* vacancy-ordered double perovskite Cs2SnBr6 (Fm-3m): r²SCAN+rVV10 ratio of bulk to shear moduli (K/G) 1.78, speed of sound (longitudinal) 2.41 km s⁻¹, vt 1.36 km s⁻¹, mean sound speed 1.52 km s⁻¹, characteristic Debye temperature Θ 138 K, minimum phonon thermal conductivity 0.27 W m⁻¹ K⁻¹
* AuScO3 (Cmmm, No. 65): r2SCAN meta-GGA ratio of bulk to shear moduli (K/G) 2.82, speed of sound (longitudinal) 5.59 km s⁻¹, vt 2.74 km s⁻¹, mean sound speed 3.08 km s⁻¹, characteristic Debye temperature Θ 392 K, minimum phonon thermal conductivity 1.1 W m⁻¹ K⁻¹
* La3Mg3Ru2 (C2/m, No. 12): r2SCAN meta-GGA (remark: metallic, and in good metals electrons carry most of the heat) ratio of bulk to shear moduli (K/G) 2.17, speed of sound (longitudinal) 3.61 km s⁻¹, vt 1.93 km s⁻¹, mean sound speed 2.16 km s⁻¹, characteristic Debye temperature Θ 217 K, minimum phonon thermal conductivity 0.48 W m⁻¹ K⁻¹
* MoFePt4 (C2/m, No. 12): r2SCAN meta-GGA (remark: metallic, and in good metals electrons carry most of the heat) ratio of bulk to shear moduli (K/G) 2.33, speed of sound (longitudinal) 4.84 km s⁻¹, vt 2.53 km s⁻¹, mean sound speed 2.83 km s⁻¹, characteristic Debye temperature Θ 343 K, minimum phonon thermal conductivity 0.91 W m⁻¹ K⁻¹
* LaIrPN (P4/nmm, No. 129): r2SCAN meta-GGA (remark: metallic, and in good metals electrons carry most of the heat) ratio of bulk to shear moduli (K/G) 1.82, speed of sound (longitudinal) 5.72 km s⁻¹, vt 3.22 km s⁻¹, mean sound speed 3.58 km s⁻¹, characteristic Debye temperature Θ 424 K, minimum phonon thermal conductivity 1.1 W m⁻¹ K⁻¹
* Y3MnInS7 (P63, No. 173): r2SCAN meta-GGA ratio of bulk to shear moduli (K/G) 1.68, speed of sound (longitudinal) 4.88 km s⁻¹, vt 2.81 km s⁻¹, mean sound speed 3.12 km s⁻¹, characteristic Debye temperature Θ 333 K, minimum phonon thermal conductivity 0.75 W m⁻¹ K⁻¹
* La2CoN (Immm, No. 71): r²SCAN+rVV10 (remark: metallic, and in good metals electrons carry most of the heat) ratio of bulk to shear moduli (K/G) 2.46, speed of sound (longitudinal) 3.72 km s⁻¹, vt 1.91 km s⁻¹, mean sound speed 2.14 km s⁻¹, characteristic Debye temperature Θ 221 K, minimum phonon thermal conductivity 0.51 W m⁻¹ K⁻¹
* SrSnF6 (P312): r2SCAN meta-GGA ratio of bulk to shear moduli (K/G) 2.28, speed of sound (longitudinal) 3.25 km s⁻¹, vt 1.71 km s⁻¹, mean sound speed 1.91 km s⁻¹, characteristic Debye temperature Θ 221 K, minimum phonon thermal conductivity 0.56 W m⁻¹ K⁻¹
* VCrIr6 (P-6m2, No. 187): r2SCAN meta-GGA (remark: metallic, and in good metals electrons carry most of the heat) ratio of bulk to shear moduli (K/G) 1.72, speed of sound (longitudinal) 5.54 km s⁻¹, vt 3.17 km s⁻¹, mean sound speed 3.52 km s⁻¹, characteristic Debye temperature Θ 438 K, minimum phonon thermal conductivity 1.2 W m⁻¹ K⁻¹
* C4H8N2O6U (C2/c): r²SCAN+rVV10 ratio of bulk to shear moduli (K/G) 1.99, speed of sound (longitudinal) 3.25 km s⁻¹, vt 1.78 km s⁻¹, mean sound speed 1.99 km s⁻¹, characteristic Debye temperature Θ 278 K, minimum phonon thermal conductivity 0.83 W m⁻¹ K⁻¹
* TaCrPd6 (P4/mmm): r2SCAN meta-GGA (remark: metallic, and in good metals electrons carry most of the heat) ratio of bulk to shear moduli (K/G) 2.13, speed of sound (longitudinal) 5.03 km s⁻¹, vt 2.70 km s⁻¹, mean sound speed 3.02 km s⁻¹, characteristic Debye temperature Θ 364 K, minimum phonon thermal conductivity 0.95 W m⁻¹ K⁻¹
* V4GaC2S (P-6m2, No. 187): r2SCAN meta-GGA (remark: metallic, and in good metals electrons carry most of the heat) ratio of bulk to shear moduli (K/G) 1.52, speed of sound (longitudinal) 7.82 km s⁻¹, vt 4.63 km s⁻¹, mean sound speed 5.13 km s⁻¹, characteristic Debye temperature Θ 677 K, minimum phonon thermal conductivity 1.9 W m⁻¹ K⁻¹
* TiRh6Ir (Fm-3m): r2SCAN meta-GGA (remark: metallic, and in good metals electrons carry most of the heat) ratio of bulk to shear moduli (K/G) 1.72, speed of sound (longitudinal) 6.23 km s⁻¹, vt 3.56 km s⁻¹, mean sound speed 3.96 km s⁻¹, characteristic Debye temperature Θ 491 K, minimum phonon thermal conductivity 1.3 W m⁻¹ K⁻¹
* Zr2Co3Ni (R-3m): r2SCAN meta-GGA (remark: metallic, and in good metals electrons carry most of the heat) ratio of bulk to shear moduli (K/G) 2.41, speed of sound (longitudinal) 5.47 km s⁻¹, vt 2.83 km s⁻¹, mean sound speed 3.17 km s⁻¹, characteristic Debye temperature Θ 391 K, minimum phonon thermal conductivity 1.1 W m⁻¹ K⁻¹
* HfPd2Au6 (C2/m, No. 12): r2SCAN meta-GGA (remark: metallic, and in good metals electrons carry most of the heat) ratio of bulk to shear moduli (K/G) 3.99, speed of sound (longitudinal) 3.55 km s⁻¹, vt 1.54 km s⁻¹, mean sound speed 1.74 km s⁻¹, characteristic Debye temperature Θ 200 K, minimum phonon thermal conductivity 0.55 W m⁻¹ K⁻¹
* YCu4In6 (I-42m): r2SCAN meta-GGA (remark: metallic, and in good metals electrons carry most of the heat) ratio of bulk to shear moduli (K/G) 2.27, speed of sound (longitudinal) 4.01 km s⁻¹, vt 2.11 km s⁻¹, mean sound speed 2.36 km s⁻¹, characteristic Debye temperature Θ 259 K, minimum phonon thermal conductivity 0.62 W m⁻¹ K⁻¹